Simulation summary

crystal  symmetry  system  method  result
TiSe  P63/mmc  -0.5% uniaxial strain along [0001]  DFT (PBEsol)  near-Fermi-level density of states (DOS, window half-width ≈ 0.2 eV) 0.572 states/eV per atom; average vF 2.472 10⁵ m/s; strain energy per atom 0.346 meV per atom; stress along the uniaxial loading direction (positive for tension) -1.011 GPa
LaPdSi  P-6m2  +2.4% uniaxial strain along [1-100]  LDA (VWN)  near-Fermi-level density of states (DOS, window half-width ≈ 0.2 eV) 0.811 states/eV per atom; average vF 3.549 10⁵ m/s
A15 V3Ga  -  +3% biaxial strain in the (001) plane  optPBE-vdW  near-Fermi-level density of states (DOS, window half-width ≈ 0.2 eV) 1.611 states/eV per atom; strain energy per atom 11.72 meV per atom; mean in-plane normal stress in the tension-positive convention 5.731 GPa
hexagonal Pt2Si3  No. 194  -  AM05  near-Fermi-level density of states (DOS, window half-width ≈ 0.2 eV) 0.282 states/eV per atom
monoclinic Ti3WAl4  No. 5  -  BEEF-vdW  near-Fermi-level density of states (DOS, window half-width ≈ 0.2 eV) 0.845 states/eV per atom
hexagonal Zr6PtSi2  No. 189  -  WC  near-Fermi-level density of states (DOS, window half-width ≈ 0.2 eV) 1.032 states/eV per atom
trigonal HfTiGaC  No. 164  -  hybrid DFT (HSE06)  near-Fermi-level density of states (DOS, window half-width ≈ 0.2 eV) 0.240 states/eV per atom
tetragonal PdCu4  No. 87  -  r2SCAN+SOC  near-Fermi-level density of states (DOS, window half-width ≈ 0.2 eV) 0.308 states/eV per atom